Calculated properties

compound; method; remark; interstitial C E_m ∥ [1-10] [eV]; interstitial C E_m ∥ [11-2] [eV]
C diffusion along the Σ3 (111)[1-10] symmetric tilt grain boundary in bcc W; r2SCAN; this method missed its lab check; 2.50; 2.50